Simulation summary

The (11-20) facet of GaCuPdBa (R3m) (6.6 Å slab) was studied in r²SCAN, where its surface energy equals 0.8 J m-2.
Within r²SCAN+D4, a sheet of BiInSb2Se6 (Cm) (2 layers) (remark: doubtful) is found to have a harmonic mean of the directional hole effective masses of 0.868 mₑ.